Computed values

[SCAN+rVV10] HfPtSi [F-43m, No. 216], under 7.5 GPa: calculated smallest direct gap = 2.465 eV
[HSE06] ordered Mg0.2Zn0.8S [R3m, No. 160], constrained to the MgCd4S5 lattice: calculated smallest direct gap = 2.487 eV
[LDA] Cd3Zn5S5Se3 [P3m1, No. 156], constrained to the Mg3Zn5S5Se3 lattice: calculated smallest direct gap = 1.123 eV
[PBEsol] ordered AlAs0.5Sb0.5 [I-42d, No. 122], (001) biaxial strain, ε = +1.2%: calculated smallest direct gap = 1.030 eV